Simulation summary

GGA-PBEsol gives B substituting for C (site 2 of 8) in MoSi7C8 (space group P3m1) (12.5% B) an electronic DOS in a window of about ±0.4 eV centered on the Fermi energy of 0.165 states/eV per atom.